DFT results

crystal	space group	functional	highest magnetic moment on any atom [μB]	magnetic polarization J [T]	min(E_non-FM) − EFM [meV per magnetic atom]
AgCuReCl6	R3	r2SCAN+rVV10	1.70	0.00	-16